{"compound": "tetragonal CuGaAl4", "space_group": "I41/amd", "method": "r2SCAN", "remark": "metallic, and in good metals electrons carry most of the heat", "B/G": 2.09, "v_l [km/s]": 6.04, "speed of sound (transverse waves) [km/s]": 3.26, "Debye sound velocity v_D [km/s]": 3.64, "characteristic Debye temperature Θ [K]": 422, "κ_L,min [W/m·K]": 1.1}
{"compound": "hexagonal HfFe6Si6", "space_group": "P6/mmm", "method": "r2SCAN", "remark": "metallic, and in good metals electrons carry most of the heat", "B/G": 1.44, "v_l [km/s]": 6.83, "speed of sound (transverse waves) [km/s]": 4.10, "Debye sound velocity v_D [km/s]": 4.54, "characteristic Debye temperature Θ [K]": 582, "κ_L,min [W/m·K]": 1.6}
{"compound": "Sb4Te3", "space_group": "R-3m", "method": "r²SCAN+rVV10", "remark": "metallic, and in good metals electrons carry most of the heat", "B/G": 1.55, "v_l [km/s]": 3.15, "speed of sound (transverse waves) [km/s]": 1.85, "Debye sound velocity v_D [km/s]": 2.05, "characteristic Debye temperature Θ [K]": 192, "κ_L,min [W/m·K]": 0.38}
{"compound": "α-AgVO3", "space_group": "C2/c", "method": "r2SCAN", "B/G": 4.25, "v_l [km/s]": 3.39, "speed of sound (transverse waves) [km/s]": 1.43, "Debye sound velocity v_D [km/s]": 1.62, "characteristic Debye temperature Θ [K]": 198, "κ_L,min [W/m·K]": 0.59}
{"compound": "orthorhombic Hf2Ni3Pt3", "space_group": "Pmmm", "method": "r2SCAN", "remark": "metallic, and in good metals electrons carry most of the heat", "B/G": 2.12, "v_l [km/s]": 4.77, "speed of sound (transverse waves) [km/s]": 2.57, "Debye sound velocity v_D [km/s]": 2.86, "characteristic Debye temperature Θ [K]": 350, "κ_L,min [W/m·K]": 0.93}
{"compound": "anti-PbCl2-type Cs2S", "method": "r²SCAN+rVV10", "B/G": 2.40, "v_l [km/s]": 2.51, "speed of sound (transverse waves) [km/s]": 1.30, "Debye sound velocity v_D [km/s]": 1.45, "characteristic Debye temperature Θ [K]": 128, "κ_L,min [W/m·K]": 0.25}
{"compound": "tetragonal Ca5Ge3O", "space_group": "I4/mcm", "method": "r2SCAN", "B/G": 1.30, "v_l [km/s]": 5.07, "speed of sound (transverse waves) [km/s]": 3.13, "Debye sound velocity v_D [km/s]": 3.45, "characteristic Debye temperature Θ [K]": 354, "κ_L,min [W/m·K]": 0.75}
{"compound": "orthorhombic Cu2InS3", "space_group": "Fdd2", "method": "r2SCAN", "remark": "metallic, and in good metals electrons carry most of the heat", "B/G": 3.03, "v_l [km/s]": 4.88, "speed of sound (transverse waves) [km/s]": 2.34, "Debye sound velocity v_D [km/s]": 2.63, "characteristic Debye temperature Θ [K]": 289, "κ_L,min [W/m·K]": 0.73}
{"compound": "tetragonal ScNbZn6", "space_group": "P4/mmm", "method": "r2SCAN", "remark": "metallic, and in good metals electrons carry most of the heat", "B/G": 1.87, "v_l [km/s]": 5.06, "speed of sound (transverse waves) [km/s]": 2.83, "Debye sound velocity v_D [km/s]": 3.15, "characteristic Debye temperature Θ [K]": 375, "κ_L,min [W/m·K]": 0.96}
{"compound": "tetragonal CaPtGe3", "space_group": "I4mm", "method": "r2SCAN", "remark": "metallic, and in good metals electrons carry most of the heat", "B/G": 3.28, "v_l [km/s]": 4.14, "speed of sound (transverse waves) [km/s]": 1.93, "Debye sound velocity v_D [km/s]": 2.17, "characteristic Debye temperature Θ [K]": 239, "κ_L,min [W/m·K]": 0.61}
{"compound": "triclinic C12H10BrCuN6", "space_group": "P-1", "method": "r²SCAN+rVV10", "B/G": 2.39, "v_l [km/s]": 3.68, "speed of sound (transverse waves) [km/s]": 1.90, "Debye sound velocity v_D [km/s]": 2.13, "characteristic Debye temperature Θ [K]": 292, "κ_L,min [W/m·K]": 0.88}
{"compound": "triclinic SrMgCr(PO4)2", "space_group": "P-1", "method": "r²SCAN+U", "B/G": 1.86, "v_l [km/s]": 6.36, "speed of sound (transverse waves) [km/s]": 3.56, "Debye sound velocity v_D [km/s]": 3.96, "characteristic Debye temperature Θ [K]": 517, "κ_L,min [W/m·K]": 1.4}